Task: estimate the r2SCAN + Boltzmann transport with a constant mean free path result for Tl in Fm-3m (r2SCAN structure) (remark: not checked against measurements; the lattice has imaginary phonons at 295 K in one or more functionals).
Answer: transverse orbital magnetoresistance ratio averaged over three axes for field times mean free path of 100 T nm 0.56 %, transverse orbital magnetoresistance ratio averaged over three axes for field times mean free path of 1000 T nm 17 %, orbital magnetoresistance with field parallel to current (average of three axes, B times mean free path = 100 T nm) 0.34 % and orbital magnetoresistance with field parallel to current (average of three axes, B times mean free path = 1000 T nm) 8.2 %

Task: estimate the ωB97M-V/C-PCM//B3LYP-D4 result for the aqueous cleavage of the Si-F bond of Si(OSiH3)3-F (a cluster model of fluorinated SiO2) by water (helped by H3PO4) (3 further explicit waters, etchant at 1 mol/L, associative path) (remark: this method missed its lab check; in ωB97M-V/SMD it lies below a neighboring minimum, so is no barrier from that side).
Answer: ΔG‡(TS2, H transfer) measured from the separated reactants at 25 °C 56.7 kJ/mol

Q: What does transition-state theory on r2SCAN+rVV10 give for the reaction [C6H13S]* + HfCl4 → Cl* + [C6H13S]HfCl3 at a full inhibitor layer of hexanethiol (bound by HexSH → C6H13S* + ½ H2; 6.1 per nm²), less one molecule per cell, on clean Cu(111) surface (lateral cell area 1.48 nm², under 10 Pa of gas) (remark: not checked against measurements; from a constrained structure, not a true saddle; the products lie above the transition state; the top may be a constrained point on the way into the layer; with estimated vibrations)?
A: The activation energy of the reaction from the adsorbed state, from the local Arrhenius slope at 250 °C is 1.03 eV, the log10 of the pre-exponential factor for the reaction from the adsorbed state in s⁻¹ at 250 °C is 12.1, the decadic logarithm of the rate coefficient in s⁻¹ for reaction out of the adsorbed state at 250 °C is 2.1 and the log10 of the probability of reaction per gas-surface collision at 250 °C is -10.8.

Q: What does transition-state theory on optB88-vdW//r2SCAN+rVV10 give for tetrakis(dimethylamido)hafnium adsorbed on a full inhibitor layer of C6H6 (bound by C6H6 → C6H5* + ½ H2; 2.7 per nm²), less one molecule per cell, on bare W(110) (1.48 nm² cell, gas at 10 Pa) (remark: not checked against measurements; with estimated vibrations)?
A: The log₁₀ of the equilibrium fractional surface coverage of the undissociated molecule at 250 °C, reactions excluded is -8.3.

Q: What does r2SCAN give for oxygen vacancy near the a-Al2O3/a-InGa3Zn2O8 interface (1.1 Å into the amorphous InGa3Zn2O8 from interface 1, total charge 0, reaction: the O vacancy + H2 → 2 H on its cations) (remark: one path at one site in one model; only H's modes are counted; not checked against measurements)?
A: The zero-point energy correction to the forward activation energy, with hydrogen is -0.118 eV, the change in forward barrier height due to zero-point energy, deuterated is -0.083 eV, the zero-point shift of the backward barrier, protium is -0.126 eV, the zero-point energy correction to the reverse barrier for deuterium is -0.089 eV, the ZPE correction to ΔE_rxn with ordinary hydrogen (protium) is 0.008 eV and the ΔE_ZPE (reaction, D) is 0.006 eV.

Q: What does scalar-relativistic CCSD(T) give for a pair of neutral Fe and Lu atoms in vacuum (head-on approach along the lowest potential curve found, at the stated c.m. energy) (remark: not checked against measurements)?
A: The distance of closest approach at 30 eV is 1.256 angstrom, the distance of closest approach at 100 eV is 1.031 angstrom and the distance of closest approach at 300 eV is 0.832 angstrom.

Q: What does ωB97M(2) with measured sublimation enthalpies give for the reaction RuF5(g) + 5/2 chd(g) → Ru(s) + 5/2 C6H6(g) + 5 HF(g) (chd: 1,3-cyclohexadiene) (remark: the same calculation in ωB97M-V missed its lab check)?
A: The ΔH(298 K) of reaction is -6.19 eV.

Q: What does r2SCAN+rVV10 + transition-state theory with a kT/h prefactor give for Si dangling bond back-bonded to two Si and one O near the SiO2/Si(001) interface (1.2 Å into the Si from interface 1, total charge 0, reaction: Si• + H2O → Si-OH + H) (remark: one path at one site in one model; the released atom ends up bonded, not free; an end point may not be fully relaxed; more than one step, with one saddle converged; not checked against measurements)?
A: The log10(k_reverse [s⁻¹]) at 125 °C, incl. ZPE is -1.9 and the log10(k_reverse [s⁻¹]) at 400 °C, incl. ZPE is 4.4.

Q: What does DD-PBE0 on HSE06 geometries give for Ru on In's site in bixbyite In2O3 in Ia-3 (charge +2, spin 3/2, on the In site with 6 O at a mean 2.18 Å, about S6 symmetry, nucleus: O with 1 Ru at 1.96 Å and 3 In at 2.24 to 2.33 Å, 1.96 Å from the atom with the most spin, mean of 6 alike)?
A: The ¹⁷O A_iso is -2.47 MHz, the ¹⁷O anisotropic HFCC A_aniso (A∥ = A_iso + 2A_aniso) is 3.47 MHz, the ¹⁷O quadrupolar coupling constant C_Q is -3.85 MHz and the Voronoi spin population of the atom is 0.098 electrons.

Q: What does r2SCAN ΔSCF on r2SCAN+rVV10 geometries give for an O atom (in C7H12HfNO; bonded to H and Hf, and to Zr of the surface; accepting an H bond from O) of the adsorbed product of the step O-Hf(C5H5)(NMe2)2* + H2O → O-Hf(C5H5)(NMe2)(OH)* + HNMe2 (earlier: HfCp(NMe2)3 binds at O-H and loses NMe2 as HNMe2) on hydroxylated (-111) surface of monoclinic ZrO2 with 4.5 bridging OH groups per nm² (surface coverage 0.75 nm⁻²) (remark: its lab check passed, but had no case like this; the product may have lower forms)?
A: The O 1s XPS binding energy referred to the vacuum level of the surface before adsorption and calibrated to a single measured peak is 536.73 eV, the O 1s BE shift from the substrate signal is 2.07 eV, the O 1s BE shift from the substrate line (initial-state part only) is 1.04 eV and the core-hole screening contribution to the O 1s BE shift relative to the substrate signal is 1.03 eV.

Task: estimate the PBEsol result for wurtzite GaN with Be on 8.33% of the cation sites and Ge on 8.33% of the cation sites (stress-free, one quasi-random Ga40Be4Ge4N48 cell) (remark: not checked against measurements).
Answer: stiffened longitudinal acoustic velocity along c 8.01 km/s

Q: What does PBE0-D3(BJ) give for the gas-phase reaction Te(OMe)2 → TeH(OMe) + HCHO (remark: not checked against measurements)?
A: The enthalpy of activation, ΔH‡, at T = 298 K for one step is 170.2 kJ/mol and the one-step entropy change on activation at 298 K and 1 bar is -9 J/(mol K).